First-principles data

| Crystal | Symmetry | Theory | Magnetic moment per atom [μB/atom] |
|---|---|---|---|
| trigonal LiCaPO4 | P31c, #159 | r2SCAN | 0.00 |